r2SCAN+U predicts that barium nickel pyrophosphate (space group P-1) has a stiffness matrix element C<sub>44</sub> of 33.4 GPa, a stiffness matrix element C<sub>55</sub> of 32.2 GPa, a stiffness matrix element C<sub>66</sub> of 30.3 GPa, a stiffness matrix element C<sub>14</sub> of -2.5 GPa, a stiffness matrix element C<sub>15</sub> of 1.8 GPa and a stiffness matrix element C<sub>16</sub> of 6.4 GPa.